Formula & Case & Method & Remark & Result \\
\hline
free-standing GaSe monolayer with H at the Se site & - & rev-vdW-DF2 & such values missed their lab check & (0/+) thermodynamic transition level above the valence band edge 0.96 eV; donor ionization energy (0/+) 0.90 eV; (+1/0) charge transition level relative to the vacuum level -5.05 eV; acceptor ionization energy (-/0) 1.17 eV; (-/0) thermodynamic transition level below the conduction band edge 0.69 eV; (0/-1) charge transition level relative to the vacuum level -4.85 eV \\
gaseous AlMe2Et & name: ethyldimethylaluminium & ωB97M-V//ωB97X-D3(BJ) & the ion is at best metastable & Al 3p weight in the excess-electron MO of the relaxed anion 58 %; Al 3s weight in the excess-electron MO of the relaxed anion 13 %; H 1s weight in the excess-electron MO of the relaxed anion 7 %; C 2p weight in the excess-electron MO of the relaxed anion 5 %; share of the attached electron's orbital in the relaxed anion not accounted for by the isolated atoms' occupied shells 13 %; r$_{rms}$ (added-electron orbital, anion at its optimized geometry) 2.6 Å \\
freestanding Hf$_{0.5}$Zr$_{0.5}$O$_{2}$ membrane with (010) faces and 6 cation layers, derived from the polar oIII polymorph (Pca2_1) & polar axis c, Hf and Zr in alternate planes, with 1 × (O replaced by 2 Cl) on each face per 27 Å² cell & r2SCAN+rVV10 & not checked against measurements & effective coordination number in cation layer 1 from the surface, averaged over both faces 6.2; effective coordination number in cation layer 2 from the surface, averaged over both faces 6.8; effective coordination number in cation layer 3 from the surface, averaged over both faces 6.8 \\
(10$\bar{1}$4)-oriented CoCl$_{2}$ surface & reaction Co* + 2 Cl* + 2 HBr(g) → Co vacancy + CoBr2(g) + 2 HCl(g) at a top Co atom (originally bonded to 5 Cl), 1.49 nm² cell & r2SCAN+rVV10 & this method missed its lab check on which materials etch & total reaction energy per atom removed 2.58 eV \\
gas-phase dissociative ionization e⁻ + MoOCl(OiPr) → MoOCl⁺ + OiPr + 2 e⁻ & - & PBE0-D3(BJ)//ωB97X-D3(BJ) & not checked against measurements & thermochemical onset at 0 K 12.42 eV \\
neutral loss of NH$_{3}$ on electron ionization of gaseous NbCl$_{5}$(NH$_{3}$) (products: NbCl$_{5}$⁺ + NH$_{3}$ + 2 e⁻) & - & B2GP-PLYP-D3(BJ)//ωB97X-D3(BJ) & not checked against measurements & thermochemical onset at 0 K 11.25 eV \\
amorphous mixed oxide of indium, gallium and zinc in the atomic proportions 3:1:2 & O atom (bonded to 2 In, 1 Ga and 1 Zn at 1.86 to 2.24 Å), defect-free, quenched sample 1 & r²SCAN & such values missed their lab check; a learned potential made the glass & ¹⁷O quadrupole coupling C_Q (eQV_zz/h) 1.48 MHz; asymmetry parameter of the nuclear quadrupole interaction 0.58 \\
cyclo[C(CH3)N(CH3)SiHN(CH3)] adsorbed on Co(0001) & - & r2SCAN+rVV10//rev-vdW-DF2 & the same calculation in rev-vdW-DF2 missed its lab check & E$_{form}$ using CH$_{4}$, NH$_{3}$, SiH$_{4}$ and H$_{2}$ gases as references 2.98 eV \\
rock salt AlN with Mg on 33.3% of the cation sites and Ta on 16.7% of the cation sites & stress-free, one quasi-random Al24Mg16Ta8N48 cell & PBEsol & not checked against measurements & lattice parameter a 4.218 Å \\
amorphous indium zinc oxide with an atomic In:Zn ratio of 2:1 & In atom (bonded to 5 O; 2.70 Å from the defect) at interstitial H (charge +1; as a hydroxyl; nearest metals Zn at 2.7 Å, In at 2.7 Å, In at 2.9 Å, Zn at 3.0 Å and In at 3.2 Å) & r²SCAN & not checked against measurements; a learned potential made the glass; without the cell's charged background, about 0.2 eV higher per unit of positive charge; with the core hole its sign may differ & initial-state indium 1s core-electron binding energy minus its mean value in the film without defects 0.10 eV; initial-state In 1s core-level binding energy shift relative to the same atom in the defect-free structure 0.21 eV \\
Cl-covered Si(001)-2×1, with one P atom just under the site & reaction H2(g) + Cl* → H* + HCl(g) (exchange with a surface group; the two bonds swap partners) at a surface Si atom, 2.36 nm² cell & r2SCAN+rVV10 & - & interatomic distance of the newly created H-Si bond in the reaction product 1.49 Å \\
amorphous InGaZnO4 with 6.9 OH per nm² & reacted MeOH (split into CH3O (on Ga) and H (on O)), coverage 0.86 per nm² & r2SCAN on r2SCAN+rVV10 geometries & one small patch, and a learned potential made the glass; the surface is metastable, as it has a lower form; other products may be lower & change in vacuum level on adsorption (after minus before) 0.03 eV \\